Computed values

Cl-covered Rh(111) at a coverage of 4.0 Cl atoms/nm², starting from the clean surface, reaction HCl(g) → Cl(surface) + 1/2 H2(g), 0.75 nm² cell; RPBE//r2SCAN+rVV10 (remark: r2SCAN+rVV10 missed its lab check; r2SCAN+rVV10's magnetism here may be an artefact); ΔEr averaged over coverage from 0 to this value -0.71 eV
formation of RuH(C6H6)Br from Ru(C6H6) and HBr by gas-phase oxidative addition; PBE0-D3(BJ)//ωB97X-D3(BJ) (ωB97X-V for some structures) (remark: the same calculation in ωB97M-V missed its lab check on transition metals' reaction enthalpies); ΔH_rxn at 298 K -243.2 kJ mol⁻¹
Si2Ti (Fddd), freestanding 0.62 nm (010) film, with a the shortest axis and c the longest, 9 atomic layers, both faces Si-terminated and cut 0.72 Å above the next Ti layer, with 4.9 O atoms/nm² adsorbed in an ordered layer on the top face, 300 K, current along [100]; RPBE on rescaled r2SCAN geometries (remark: not checked against measurements; very sensitive to the Fermi level); Sharvin conductance per width GSh/W at a Fermi-level offset of -0.2 eV 2.42 G₀/nm; Sharvin conductance per width GSh/W at a Fermi-level offset of -0.1 eV 1.76 G₀/nm; Sharvin conductance per width GSh/W at a Fermi-level offset of +0.1 eV 2.97 G₀/nm; Sharvin conductance per width GSh/W at a Fermi-level offset of +0.2 eV 2.99 G₀/nm
α-Al2O3 (R-3c), interstitial Mn, charge +3, 2 unpaired electrons; GGA-PBEsol; minimum principal value of the onsite force-constant tensor Φii of the manganese atom 35.5 eV/Å²; middle eigenvalue of the on-site force-constant matrix of Mn 35.5 eV/Å²; on-site force constant of Mn along the stiffest direction 39.8 eV/Å²
Si2Ta (P6222), indium incorporated on the silicon sublattice; PBEsol on r2SCAN geometries (remark: not checked against measurements); solution energy of In relative to bulk In and bulk Si 2.00 eV
amorphous InGaZnO_x (In/Ga/Zn molar ratio 1/1/4), In atom (bonded to 4 O and 1 H; to 5 O without the defect; 1.92 Å from the defect) at an O vacancy holding two H (charge +2; as one H on metal and a hydroxyl; the missing O was bonded to 2 In and 2 Zn; nearest metals In at 1.9 Å, Zn at 2.1 Å, Zn at 2.2 Å, Ga at 3.1 Å and In at 3.2 Å); r²SCAN (remark: such values missed their lab check, which had only other elements; a learned potential made the glass; the sign means little, as η is near 1); ¹¹⁵In quadrupolar coupling constant C_Q 189 MHz; electric-field-gradient (EFG) asymmetry η 0.95
O2Zr (P21/c), baddeleyite structure, axes a < b < c, β = 99°, in tension along [010], other stresses relaxed; r²SCAN; volumetric strain at a tensile strain of 1% 0.0 %; volumetric strain at a tensile strain of 2.5% 0.2 %; volumetric strain at a tensile strain of 5% 0.6 %; volumetric strain at a tensile strain of 7.5% 1.3 %; volumetric strain at a tensile strain of 8.8% 1.8 %; volumetric strain at a tensile strain of 10% 2.4 %
zinc-blende BP (F-43m), tungsten incorporated on the boron sublattice, neutral, 1 unpaired electron, 1e20 defects/cm³, 300 K, relaxation-time approximation; HSE06 (partly with r2SCAN force constants) + T-matrix and Boltzmann transport (remark: the same calculation in r2SCAN missed its lab check; leaves out scattering by the defect's spin or reorientation; rough, as its electronic state depends on the k-points; the force constants are rough); phonon frequency at 50% thermal conductivity accumulation 6.4 THz; phonon mean free path at 50% cumulative thermal conductivity 63 nm
bixbyite In2O3 (Ia-3), pair made of interstitial oxygen and tungsten incorporated on the indium sublattice, charge +1, C1 symmetry, local vibrational mode: the highest of 5, mainly a stretch of W-O; r²SCAN; displacement angle θ relative to ⟨110⟩ (defect O) 15 °
complex of one nitrogen vacancy and 2 hydrogen atoms near the interface of Si3N4 on the polar surfaces of GaN, 1.5 Å into the amorphous Si3N4 from interface 1, the Ga face, (0001), of GaN against Si3N4; HSE (remark: one site in one model; the passivant doesn't stay bonded at the defect; the defect moves or rebonds away from this site); net magnetic moment (spin only) in charge state +2 1 μ_B; maximum on-site spin moment from Hirshfeld partitioning, on Ga, charge state +2 0.35 μ_B
bare 4H-SiC(11-20), C atom (bonded to H and 2 C, and to Si of the surface) of intact adsorbed pyridine, coverage 0.93 per nm²; HSE06 ΔSCF on r2SCAN+rVV10 geometries; C 1s BE (vs. E_vac of the adsorbate-free surface, one-point calibration to experiment) 289.22 eV; C 1s CLS relative to the substrate component 1.32 eV
p(2×2)-O/Ir(111) (0.25 ML, fcc hollow), O atom (bonded to C; O-C 1.18 Å; one of 2 alike) of intact adsorbed dicobalt hexacarbonyl tert-butylacetylene, coverage 0.98 per nm²; r2SCAN+rVV10 (remark: at best metastable, as a reacted form is lower); vertical position with respect to the top non-H surface atom prior to adsorption 1.4 Å
wurtzite AlN, pair made of a missing nitrogen atom and yttrium incorporated on the aluminum sublattice, charge -2, spin 1/2, about Cs symmetry, nucleus: Al with 3 N at 1.93 to 1.99 Å, 2.84 Å from the atom with the most spin, mean of 2 alike; DD-PBE0 on HSE06 geometries; ²⁷Al quadrupolar coupling constant -7.10 MHz; Voronoi spin population of the atom 0.168 electrons
wurtzite GaN (P63mc), pair made of silicon incorporated on the gallium sublattice and aluminum incorporated on the gallium sublattice, charge +1, Cs symmetry, atom: the defect's Al, with 4 N as neighbours; r²SCAN (remark: further local modes may be missing); Einstein wavenumber ν̃_E in the stiffest direction with the remaining atoms held fixed 477 cm^-1; middle principal Einstein frequency of the atom with the rest of the lattice held fixed 460 cm^-1; Einstein wavenumber along the softest principal axis (all other atoms fixed) 432 cm^-1
the fourth transition state in the aqueous cleavage of the Si-N bond of SiF3-NHBH2 (a cluster model of SiBN) by water (helped by H3PO4), 3 further explicit waters, etchant at 1 mol/L, associative path; at this point: Si-N breaks; B3LYP-D4/C-PCM; internuclear distance of the scissile Si–N bond to the leaving group 2.357 Å; abs(ν_imag) 180 cm^-1
isolated W(CO)5(py) complex splitting into W(CO)5 and pyridine, py: pyridine; PBE0-D3(BJ)//ωB97X-D3(BJ) (remark: not checked against measurements); BDE(0 K) 1.66 eV
Al0.75Sc0.25N in the flat-layer P6_3/mmc-type hexagonal structure (planarity imposed), with Zn on 4.17% and Hf on 4.17% of cation sites, stress-free, one quasi-random Al32Sc12Hf2Zn2N48 cell; GGA-PBEsol (remark: not checked against measurements); energy relative to the wurtzite phase 59.8 meV per formula unit
third transition state in the aqueous cleavage of the Ge-Ge bond of GeH2(GeH3)-GeH3 (a cluster model of germanium) by F⁻, 2 further explicit waters, etchant at 1 mol/L, direct path with no adduct; at this point: H transfer; B3LYP-D4/C-PCM; internuclear distance of the scissile Ge–Ge bond to the leaving group 4.236 Å; abs(ν_imag) 1401 cm^-1
amorphous InGaZnO_x (In/Ga/Zn molar ratio 1/2/1), O atom (bonded to 2 In and 1 Zn; 2.95 Å from the defect) at an O vacancy holding two H (charge +2; as one H on metal and a hydroxyl; the missing O was bonded to 2 In, 1 Ga and 1 Zn; nearest metals Zn at 2.0 Å, In at 2.2 Å, In at 2.3 Å, Ga at 2.5 Å and In at 3.4 Å); r²SCAN (remark: not checked against measurements; a learned potential made the glass; without the cell's charged background, about 0.2 eV higher per unit of positive charge; with the core hole its sign may differ); initial-state ΔBE(O 1s) vs. the O mean in the defect-free film -0.25 eV; initial-state oxygen 1s core-electron binding energy minus that of the same atom without the defect 0.39 eV
protonolysis reaction GeCl(NH2)3(g) + NH3(g) → Ge(NH2)4(g) + HCl(g); ωB97X-D3(BJ); length of the new germanium–nitrogen bond in the first reaction product 1.83 Å; Mayer's bond order for the new germanium-nitrogen bond in the first-listed product 1.11; Ge Hirshfeld charge (first product) 0.53 e; distance between the newly bonded H and Cl atoms in the second product 1.28 Å; Mayer bond order of the new H-Cl bond in the second product 0.99
clean Si0.5Ge0.5(001)-2×1, band of the wag of SiH2 bonded to C and Si (mixed with the Si-C stretch of CH3 bonded to Si; rock of CH3 bonded to Si; one mode per cell) at the reacting site after the step SiH3CH3(g) → SiH2CH3* + H* (at the two atoms of one dimer (bare Si and bare Si)), 2.5 nm² cell; GGA-PBEsol (remark: not checked against measurements; the product may have lower forms; rough, from few k-points); in-plane infrared intensity Ix + Iy per cell 22 km/mol
isolated W adatom on Al(111) whose top layer contains Mg at a fraction of 1/4; transition-state theory on r2SCAN+rVV10 (remark: not checked against measurements; the adatom is metastable, as it's lower once it enters or rearranges the surface; a lower route may have been missed; functionals disagree on its spin; the added element's arrangement is assumed; the prefactor is assumed, and may be tenfold off); rate per path of the adatom exchange mechanism with a surface-layer atom at 25 °C 1.8e+08 s⁻¹; rate per path of the adatom exchange mechanism with a surface-layer atom at 100 °C 1.8e+09 s⁻¹; rate per path of the adatom exchange mechanism with a surface-layer atom at 250 °C 2.8e+10 s⁻¹; rate per path of the adatom exchange mechanism with a surface-layer atom at 400 °C 1.4e+11 s⁻¹
the aqueous cleavage of the Si-N bond of SiF3-NHSiF3 (a cluster model of silicon nitride) by HF, 3 further explicit waters, etchant at 1 mol/L, associative path; r2SCAN-D4/SMD//B3LYP-D4 (remark: this method missed its lab check; ωB97M-V's Si-N barriers are far below those from measured etch rates); free energy of activation ΔG_act (25 °C, max. rise from reactants or any prior minimum) 30.8 kJ mol⁻¹; log10 of the pseudo-first-order Eyring rate constant per bond in s⁻¹ at 25 °C and 1 mol/L etchant 7.4
amorphous phase of Na2Si2O5, one N2 molecule; transition-state theory on PBE0-D3(BJ) on r2SCAN+rVV10 geometries (remark: not checked against measurements; a learned potential made the glass; uncertain by an order of magnitude or more; a real film may be far more permeable; in some cells a lower path may be missing, or what the saddle joins is unconfirmed, or the barrier is only a lower bound for its path, or one of the path's saddles is unconfirmed, so the barrier may be too low); base-10 logarithm of the dilute-gas permeability P in mol/(m s Pa) at 25 °C, median across 5 cells -42.2; base-10 logarithm of the dilute-gas permeability P in mol/(m s Pa) at 200 °C, median across 5 cells -32.2; base-10 logarithm of the dilute-gas permeability P in mol/(m s Pa) at 400 °C, median across 5 cells -27.1
baddeleyite-type HfO2, pair made of niobium incorporated on the hafnium sublattice and magnesium incorporated on the hafnium sublattice, charge -2, spin 1/2, about C1 symmetry, nucleus: Hf with 7 O at 2.06 to 2.27 Å, 3.28 Å from the atom with the most spin; r2SCAN on HSE06 geometries; Voronoi spin population of the atom 0.000 electrons
Al2Pt (Fm-3m), fluorite-type structure, in shear on (001) along [110], other stresses relaxed; r²SCAN (remark: not checked against measurements; approximate; only a few wavevectors were tested); Cauchy stress at the first lattice instability (soft-phonon type) 4.99 GPa; shear strain (engineering) at the first loss of stability 10.3 %
gaseous Ga(AsH3), name: (arsine)gallium; G0W0@ωB97X-D3(BJ)//ωB97X-D3(BJ) (remark: not checked against measurements); binding energy of the occupied level numbered 7 from the HOMO, degenerate sets counted once 13.7 eV; binding energy of the occupied level numbered 8 from the HOMO, degenerate sets counted once 21.1 eV; binding energy of the occupied level numbered 9 from the HOMO, degenerate sets counted once 25.5 eV
ordered Hf0.5Zr0.5O2 (Pc), pair made of tantalum incorporated on the hafnium sublattice and magnesium incorporated on the hafnium sublattice, polar orthorhombic phase, Hf and Zr in alternate (001) planes, charge 0, spin 1/2, about C1 symmetry, nucleus: Ta with 7 O at 1.87 to 2.26 Å, part of the defect, 3.76 Å from the atom with the most spin; DD-PBE0 on HSE06 geometries (remark: transition-metal guests' couplings missed their lab check; the PAW potential made test molecules' isotropic parts too large; the isotropic part lacks core polarization); ¹⁸¹Ta isotropic hyperfine constant a -3.12 MHz
vapor-phase ligand metathesis of ZnH(C2H5) with SiH4 giving ZnH2 and SiH3CH2CH3; CCSD(T)//ωB97X-D3(BJ) (remark: not checked against measurements); ΔH_rxn at 298 K -10.9 kJ mol⁻¹
β-phase Si3N4(0001) with mixed surface termination, 6.0 NH2 plus 6.0 NH per nm², etch step (*N)2(*NH)Si(NH2) + HF(g) + MeOH(g) → (*N)2(*NH)SiF + CH3OH(g) + NH3(g) (HF replacing NH2, with MeOH as the proton's relay), 1.50 nm² cell; ωB97M-V//r2SCAN+rVV10 (remark: r2SCAN+rVV10 missed its lab check on barriers); ETS relative to the separated reactants -0.28 eV; reverse barrier from the adsorbed products 1.50 eV
amorphous InGaZnO_x (In/Ga/Zn molar ratio 1/3/6), O atom (of those within 4 Å) whose 1s level changes most at an O vacancy (charge +2); r2SCAN with half a core hole (remark: such values missed their lab check; a learned potential made the glass; some sites aren't minima in HSE06; most sites include a lasting rearrangement of the glass); O K-edge XAS centroid (528–548 eV, 1 eV broadening, calibrated to the measured ZnO peak), averaged over the 3 sites bonded to 1 Ga and 2 Zn 539.11 eV; O K-edge XAS centroid (528–548 eV, 1 eV broadening, calibrated to the measured ZnO peak), averaged over the 6 sites bonded to 1 Ga and 3 Zn 538.83 eV; O K-edge XAS centroid (528–548 eV, 1 eV broadening, calibrated to the measured ZnO peak, averaged over the 4 O sites bonded to 1 In, 1 Ga and 1 Zn) 538.74 eV; O K-edge XAS centroid (528–548 eV, 1 eV broadening, calibrated to the measured ZnO peak, averaged over the 7 O sites bonded to 1 In, 1 Ga and 2 Zn) 538.78 eV; O K-edge XAS centroid (528–548 eV, 1 eV broadening, calibrated to the measured ZnO peak), averaged over the 3 sites bonded to 1 In and 3 Zn 538.82 eV; spectral center of mass of the oxygen K-edge XAS within 528–548 eV, after 1 eV broadening and alignment to the measured ZnO peak, mean over the 3 oxygen sites 4-fold coordinated by zinc 538.80 eV
intermediate of the gas-phase protolysis Ru(dmpd)2 + HI → Ru(dmpd)I + Hdmpd, singlet, whose only reacting bonds are the old Ru-C and the new H-C; Hdmpd: 2,4-dimethyl-1,3-pentadiene, dmpd: 2,4-dimethylpentadienyl; ωB97X-D3(BJ); ruthenium–carbon distance for the bond that the reaction cleaves 2.15 Å; Mayer bond index of the Ru-C bond that the reaction cleaves 2.32; hydrogen–iodine distance for the bond that the reaction cleaves 2.63 Å; Mayer bond index of the H-I bond that the reaction cleaves 0.18; Ru–I distance (bond formed in the reaction) 4.06 Å; bond order (Mayer) of the Ru–I bond formed on going from reactants to products 0.10